First-principles data

Formula, Symmetry, Method, Volume [Å³ per atom]
VMnAl, I4mm, LAK, 13
CaCdO2, R-3m, DFT-r2SCAN, 13